- C16H14N4 [#2]: r2SCAN+rVV10 cell volume per atom 9 A^3/atom